Formula & Symmetry & Case & Functional & Result \\
\hline
chalcopyrite copper aluminum ditelluride & - & - & PBEsol & mean atomic volume 26.9 Å³ per atom \\
cubic Li8 S3 Se1 & Pm3̄m & - & PET-OMat-S (machine-learned potential) & formation energy from the elements -1.33 eV per atom \\
monoclinic In1 Pt1 Ru1 Sb1 & Cm & +1.2% isotropic strain within the (001) plane & PBEsol & calculated band gap 0.00 eV \\
cubic Be1 Co2 Ti1 & Fm3̄m & - & SevenNet-0 (machine-learned potential) & formation energy from the elements -0.47 eV per atom \\